DFT results

Within PBEsol, Zr2CSi (Pmc21) is found to have a bulk modulus of 181 GPa.
In3B2P4Sb (R3m) was studied in PET-OMat-S (machine-learned potential), where its volume equals 20.2 Å³ per atom.
TiNbO₄ (Cmmm, No. 65) was studied in r2SCAN, where its formation energy equals -3.04 eV per atom.
Within PBEsol+U, YCuOSe (P4/nmm) is found to have a calculated smallest direct gap of 1.613 eV. In the lab, it shows an optical gap of 2.58 eV (polycrystal, bulk sample).
Within OFR2, chromium diboride (P6₃/mmc, No. 194) is found to have a density of states within about 0.4 eV of the Fermi level of 0.387 states/eV per atom.
Ag₂CuIn (F4̄3m, No. 216) was studied in PBEsol, where its elastic constant C13 equals 74.28 GPa, its elastic constant C33 equals 185.3 GPa, its elastic constant C44 equals 17.63 GPa, its Drude plasma energy (in the basal plane) equals 8.658 eV, its Drude plasma energy (along c) equals 8.667 eV and its resistivity times mean free path, ρλ (in the basal plane) equals 8.771 10⁻¹⁶ Ω m².
Within r2SCAN, ordered Mo₀.₂₅W₀.₇₅O₂ (Pm3̄m, No. 221) (remark: doubtful: the cell and its end members may not have kept one structure) is found to have an energy of mixing from MoO2 and WO2 in the Fm-3m structure of -222.2 meV/atom.
Within MACE-MPA-0 (machine-learned potential), ordered In₀.₂₅Ga₀.₇₅Sb₀.₇₅As₀.₂₅ (Pmm2, No. 25) (remark: without LO-TO splitting) is found to have a highest zone-center phonon frequency of 218 cm⁻¹.
Within rVV10, K2ThI2Br4 (C2/m) (remark: doubtful) is found to have a hole mass (harmonic mean over directions) of 0.794 m_e.
LaZrCu₂Ga₂ (P6̄m2, No. 187) was studied in r2SCAN, where its density equals 7.104 g/cm³, its mean distance to the nearest neighbour equals 2.663 Å, its lattice constant a equals 4.274 Å, its lattice constant c equals 7.339 Å and its mean distance from the La site to its 14 nearest neighbours equals 3.376 Å.
Within LDA, Sc₂ZnAl (P4/mmm, No. 123) ((110) biaxial strain, ε = +1%) is found to have a density of states within about 0.2 eV of the Fermi level of 0.667 states/eV per atom and a mean Fermi velocity of 3.335 10⁵ m/s.
La₃SbBi₂ (Immm, No. 71) was studied in r2SCAN, where its volume equals 36.4 Å³ per atom.
Cr3N2 (R-3m) (-1.6% uniaxial strain along [1-100]) was studied in PBEsol (remark: without LO-TO splitting), where its highest zone-center phonon frequency equals 659 cm⁻¹.
Hf₄GeC₂S (P6̄m2, No. 187) was studied in rMS-RPBEl, where its formation energy equals -1.10 eV per atom.
Mn₂PtPd (P4/mmm, No. 123) was studied in PBEsol (remark: not the ground state), where its longitudinal speed of sound in a polycrystal equals 4.605 km/s, its transverse speed of sound in a polycrystal equals 2.328 km/s and its elastic Debye temperature equals 319.4 K.
Within PBEsol, RuAl2 (I4/mmm) (+0.75% uniaxial strain along [001]) (remark: without LO-TO splitting) is found to have a highest zone-center phonon frequency of 445 cm⁻¹.
Within HSE06+D3(BJ), Mo₃PtS₇Te (P3m1, No. 156) is found to have a density of states within about 0.4 eV of the Fermi level of 0.190 states/eV per atom, a shear modulus (Hill average) of 42.08 GPa, a Young's modulus (Hill average) of 103.8 GPa, an elastic constant C11 of 193.1 GPa, an elastic constant C12 of 68.51 GPa and an elastic constant C13 of 17.81 GPa.
scandium orthoarsenate (Cmmm, No. 65) was studied in HSE06, where its calculated band gap equals 2.66 eV.
SrPbN₂ (I4̄2d, No. 122) was studied in PBEsol, where its lowest optical phonon at the zone centre (negative if imaginary) equals 99.51 cm⁻¹.
SrTe₂ (I4/mcm, No. 140) was studied in PET-OMAD-S (machine-learned potential), where its bulk modulus equals 37 GPa.
Nb₃Au₂ (I4/mmm, No. 139) ((001) biaxial strain, ε = -1.2%) was studied in HSE06, where its lowest optical phonon at the zone centre (negative if imaginary) equals 95.78 cm⁻¹.
La2Pd2GeAs (P-6m2) was studied in r2SCAN, where its lowest optical phonon at the zone centre (negative if imaginary) equals 47.06 cm⁻¹.
Hf3Ag2AuZn6 (Immm) was studied in HSE06, where its volume equals 16.7 Å³ per atom.
Within MACE-MPA-0 (machine-learned potential), MnHg₃Se₄ (P4̄2m, No. 111) is found to have a formation energy of -0.28 eV per atom.
CaZn2Ga2 (Fmmm) was studied in SOGGA, where its density of states within about 0.4 eV of the Fermi level equals 0.340 states/eV per atom.
Within PBEsol, PdRhIn₂ (Fm3̄m, No. 225) is found to have a volume of 16.7 Å³ per atom.
TiCoCuAl (Pmm2) was studied in EAM (force field) (remark: doubtful: it relaxed to a cell whose proportions differ from the given one's by over 8%), where its shear modulus (Hill average) equals 31.94 GPa, its Young's modulus (Hill average) equals 86.80 GPa, its Poisson's ratio (Hill average) equals 0.359, its longitudinal speed of sound in a polycrystal equals 5.026 km/s, its transverse speed of sound in a polycrystal equals 2.359 km/s and its elastic Debye temperature equals 325.9 K.
Within r2SCAN, Sr₂CaPbTe₄ (P2/m, No. 10) (remark: without LO-TO splitting) is found to have a highest zone-center phonon frequency of 174 cm⁻¹.
Within HSE06, Ti₂HfC₃ (Immm, No. 71) is found to have a lowest optical phonon at the zone centre (negative if imaginary) of 209.8 cm⁻¹.
MoPt2-type CrNi₂ (Immm, No. 71) was studied in r²SCAN+rVV10, where its formation energy equals 0.10 eV per atom.
CsLiSnBr4Cl2 (C2) (-2% biaxial strain in the (001) plane) was studied in rSCAN, where its calculated band gap equals 2.67 eV.
Within r2SCAN, ordered Mg₀.₆Zn₀.₁Cd₀.₃ (Cm, No. 8) is found to have a volume of 21.6 Å³ per atom.